DFT results

hexagonal YRu$_3$Si$_2$ [P6/mmm] was studied in PBEsol, where its volumetric mass density equals 7.90 g cm⁻³ and its D(E$_F$) equals 0.94 per eV per atom.
Within r²SCAN, tetragonal K$_4$Sn$_5$ [I4mm] is found to have a volumetric mass density of 3.28 g cm⁻³, an energy relative to competing phases of 138 meV atom⁻¹ and an energy of cohesion of 2.39 eV per atom.